First-principles data

At the PBEsol on HSE06 geometries level, C_{O}-Zr_{Hf} in orthorhombic HfO2 (hafnium oxide) in Pca21 (charge +1, spin 1/2, on the O site with 4 Hf at a mean 2.18 Å, about C1 symmetry, nucleus: Hf with 7 O at 2.03 to 2.25 Å, 4.51 Å from the atom with the most spin) (remark: the electron may be partly the host's own; the isotropic part lacks core polarization) shows an A_iso(¹⁷⁷Hf) of 13.1 MHz and a ¹⁷⁷Hf anisotropic hyperfine parameter b (A∥ = a + 2b) of 1.22 MHz. At the DD-PBE0 on HSE06 geometries level, B_{Si}-H_{i} in zircon-type hafnium silicate (charge -1, spin 1/2, about C1 symmetry, nucleus: Hf with 8 O at 2.10 to 2.35 Å, 3.41 Å from the atom with the most spin) (remark: this charge is never the stable one; the isotropic part lacks core polarization) shows an A_iso(¹⁷⁷Hf) of 28.1 MHz and a ¹⁷⁷Hf anisotropic hyperfine parameter b (A∥ = a + 2b) of 1.27 MHz. According to HSE06, W_{Hf}-Y_{Hf} in HfZrO4 (HZO) in Pc (polar orthorhombic phase, Hf and Zr in alternate (001) planes, charge 0, spin 1/2, about C1 symmetry, nucleus: Hf with 7 O at 2.08 to 2.22 Å, 3.75 Å from the atom with the most spin) (remark: hardly checked against measurements for such a metal; the isotropic part lacks core polarization) has an A_iso(¹⁷⁷Hf) of 1.62 MHz and a ¹⁷⁷Hf anisotropic hyperfine parameter b (A∥ = a + 2b) of 0.25 MHz. According to DD-PBE0 on HSE06 geometries, Be_{Al}-Hf_{Al} in wurtzite aluminum nitride in P63mc (charge -1, spin 1/2, about C1 symmetry, nucleus: Hf with 5 N at 2.00 to 2.74 Å, part of the defect and with the most spin) (remark: hardly checked against measurements for such a metal; the orbital term is left out, and may be large; the isotropic part lacks core polarization) has an A_iso(¹⁷⁷Hf) of 91.0 MHz and a ¹⁷⁷Hf anisotropic hyperfine parameter b (A∥ = a + 2b) of 19.6 MHz.